Simulation summary

C2H2Cs2N10 [P212121] / r2SCAN+rVV10 / CBM effective mass: 6.50 m_0
FeW3(PO4)6 [P1] / r2SCAN+U / CBM effective mass: 5.70 m_0
Ca5Ge2N6 [C2/m] / DFT-r2SCAN / CBM effective mass: 0.36 m_0
C10H8N2O4 [P21] / r2SCAN+rVV10 / CBM effective mass: 12.00 m_0
KRuInH6 [P312] / DFT-r2SCAN / CBM effective mass: 0.82 m_0
Sr5V3O12Br [P63/m] / DFT-r2SCAN / CBM effective mass: 14.00 m_0
KBrCl [C2/m] / r2SCAN+rVV10 / CBM effective mass: 1.70 m_0
Ba5Bi3O [I4/mcm] / r2SCAN+rVV10 / CBM effective mass: 1.60 m_0
C6H12N2O8 [P21/c] / r2SCAN+rVV10 / CBM effective mass: 11.00 m_0
CaAsO3 [P1] / DFT-r2SCAN / CBM effective mass: 1.80 m_0
Tl3UBr2Cl6 [C2/m] / r2SCAN+rVV10 / CBM effective mass: 12.00 m_0
Tl3Mg2VF9 [P-3m1] / r2SCAN+U / CBM effective mass: 0.44 m_0
Sn2Sb2Te5 [P-3m1] / r2SCAN+rVV10 / CBM effective mass: 0.17 m_0
C14H9BrOS [P21] / r2SCAN+rVV10 / CBM effective mass: 3.70 m_0
KAuSe [Cmcm] / r2SCAN+rVV10 / CBM effective mass: 0.45 m_0
LiBaNiF6 [Cc] / r2SCAN+U / CBM effective mass: 31.00 m_0
AgCoCrF6 [P-31c] / r2SCAN+U / CBM effective mass: 7.10 m_0
CsSrCrO4 [P21/m] / r2SCAN+U / CBM effective mass: 5.00 m_0
RbNaNbCl6 [P-31c] / r2SCAN+rVV10 / CBM effective mass: 6.20 m_0
RbNaHfS3 [C2/c] / r2SCAN+rVV10 / CBM effective mass: 1.40 m_0
Cs2Yb2BiAs [P4mm] / r2SCAN+rVV10 / CBM effective mass: 0.41 m_0
Na4Cr3VO8 [R-3m] / r2SCAN+U / CBM effective mass: 9.80 m_0
Ag2CuNiF6 [P21/c] / r2SCAN+U / CBM effective mass: 11.00 m_0
Na2NHSO3 [Pccn] / DFT-r2SCAN / CBM effective mass: 0.78 m_0
TlCuGa2Br8 [P-3] / r2SCAN+rVV10 / CBM effective mass: 0.42 m_0
Pb2CdO2Cl2 [C2/m] / r2SCAN+rVV10 / CBM effective mass: 0.53 m_0
CePuH2I4 [P-6m2] / r2SCAN+rVV10 / CBM effective mass: 12.00 m_0
RbAgZrSeS2 [P21/m] / r2SCAN+rVV10 / CBM effective mass: 0.93 m_0
LiCeBiS4 [Imma] / r2SCAN+rVV10 / CBM effective mass: 48.00 m_0
IrAsS [Pmn21] / DFT-r2SCAN / CBM effective mass: 0.60 m_0
AcSeF [P63/mmc] / DFT-r2SCAN / CBM effective mass: 0.40 m_0
HgCdTe2 [I-42d] / r2SCAN+rVV10 / CBM effective mass: 0.04 m_0